Simulation summary

formula & symmetry & theory & ε∞ (r2SCAN) \\
\hline
SbAsSe3 & P2_1/c & r²SCAN, on the structure from r²SCANh & 7.69 \\
MgIn2SnAs4 & I-42m & r²SCAN, on the structure from HSEsol & 10.69 \\
RbIn3O5 & Pnma & r²SCAN, on the structure from r²SCANh & 3.76 \\
MgCdSn2P4 & I-4 & r²SCAN, on the structure from HSEsol & 9.04 \\
Zn2Ge3O8 & P4_332 & r²SCAN, on the structure from HSE06 & 3.67 \\